Calculated properties

According to r2SCAN on HSE06 geometries, a complex of phosphorus substituting for silicon and the fluorine interstitial in α-quartz SiO2 (space group P3221) (charge +1, spin 1/2, about C1 symmetry, nucleus: Si with 4 O at 1.59 to 1.68 Å, 1.68 Å from the atom with the most spin) (remark: HSE06, which gave the structure, may spread the hole too far) has a net spin on the atom (in its Voronoi cell) of -0.005 electrons.
At the HSE level, gold substituting for gallium in CuAu-ordered Ga0.5Al0.5As (ordered phase of the alloy) (remark: spin-orbit coupling matters here, and is left out; less sure for a partly filled d or f shell) shows a transition level above valence band (+1/0) of 0.25 eV, a transition level below conduction band (+1/0) of 1.59 eV, a transition level above valence band (0/-1) of 0.54 eV, a transition level below conduction band (0/-1) of 1.31 eV, a transition level above valence band (-1/-2) of 0.97 eV and a transition level below conduction band (-1/-2) of 0.88 eV.
At the ωB97M-V//ωB97X-D3(BJ) level, the gas-phase dissociative ionization e⁻ + LaEtCl2 → LaCl2 + C2H5⁺ + 2 e⁻ (remark: not checked against measurements) shows a thermochemical threshold energy at 0 K of 10.80 eV.
At the r²SCAN level, cubic ScAl3 (space group Pm-3m) (L12 structure, in shear on (111) along [11-2], other stresses relaxed) shows a strain energy (at 21% shear strain) of 117.5 meV/atom, a strain energy (at 22.8% shear strain) of 130.8 meV/atom and a strain energy (at 24.5% shear strain) of 143.7 meV/atom.
At the r2SCAN+rVV10//rev-vdW-DF2 level, the reaction Ru(C2H5)Cp(CO)2* + O* → Ru(cyclo[CCHCHCHCH])(C2H5)(CO)2* + OH* on Ru(0001) precovered with 5.0 O per nm² (1.59 nm² cell) (remark: the same calculation in rev-vdW-DF2 missed its lab check on clean surfaces' barriers) shows an activation barrier from the separately adsorbed reactants of 0.96 eV.
At the r2SCAN ΔSCF on HSE06 geometries level, a Si atom (bonded to 4 O at 1.60 to 1.62 Å; 3.8 Å into the amorphous SiO2 from the interface) in a stack of amorphous SiO2 film on amorphous InGaZnO4 (remark: atoms' shifts narrowly missed their lab check; one small model of the interface; the frozen core made Si's shifts 12% too large in test molecules) shows a core-level Si 2p binding-energy shift (relative to the mean line inside the amorphous SiO2) of -0.03 eV.
At the rev-vdW-DF2 level, the reaction CH3CC(O)CCHCHC* + O* → CH2CC(O)CCHCHC* + OH* on Ir(111) (remark: not checked against measurements) shows a reaction energy (each species adsorbed separately) of 0.02 eV.
At the GGA-PBEsol level, Ti at the Cu(111)/3C-SiC(111) coincidence interface with Si-terminated SiC (solute coverage 1 atom per 0.72 nm², 13:9 coincidence cell, 13.9° rotation, SiC strained -1.4% and -1.4%) (remark: not checked against measurements; an idealized interface, with no sites tried inside the SiC) shows a segregation energy from a substitutional site in bulk Cu (negative if bound) (most stable site) of -0.90 eV.
According to r2SCAN-D4//ωB97X-D3(BJ), the gas-phase dissociative ionization e⁻ + SnF3 → SnF2 + F⁺ + 2 e⁻ (remark: not checked against measurements) has a thermochemical threshold energy at 0 K of 20.31 eV.
According to PBE0-D3(BJ)/SMD//B3LYP-D4, the breaking of the Ge-O bond in a cluster model of GeO2, Ge(OH)3-OGeH3, on reaction with HF2⁻ in the aqueous phase (3 added explicit waters, c(etchant) = 1 mol/L, along the associative path) (remark: this method missed its lab check) has a Gibbs energy of the reactant complex relative to the separated reactants (25 °C) of 10.6 kJ/mol, a Gibbs energy of the first transition state relative to the separated reactants (Ge-F forms, 25 °C) of 41.7 kJ/mol, a Gibbs energy of the first intermediate relative to the separated reactants (adduct, 25 °C) of 16.6 kJ/mol, a Gibbs energy of the second transition state relative to the separated reactants (H transfer, 25 °C) of 27.0 kJ/mol, a Gibbs energy of the second intermediate relative to the separated reactants (adduct, 25 °C) of 16.6 kJ/mol and a Gibbs energy of the third transition state relative to the separated reactants (Ge-O breaks, 25 °C) of 24.9 kJ/mol.
At the CCSD(T)//PBE0-D3(BJ) level, the gas-phase reaction [SnBr4]2 → 2 SnBr4 (remark: the dimer is a loose pair) shows a dissociation enthalpy at 298 K of 16.1 kJ/mol.
According to GGA-PBEsol, O at the coincidence interface of Cu(111) with O-terminated α-quartz SiO2(0001) (solute coverage 1 atom per 0.66 nm², 4:1 coincidence cell, 0° rotation, SiO2 strained 2.8% and 2.8%) (remark: the same calculation in r2SCAN missed its lab check; an idealized interface, with no sites tried inside the SiO2; the conductor would break within itself first; the bare oxygen-rich face may have a lower form) has a Rice-Wang change in the work of separation per solute atom (negative if embrittling) (solute on the Cu fracture surface) of -1.31 eV.